First-principles data

When the reaction HCHO* → CH2* + O* on Rh(100) is calculated with RPBE//rev-vdW-DF2 (remark: not checked against measurements), the reaction energy (each species adsorbed separately) is 0.06 eV.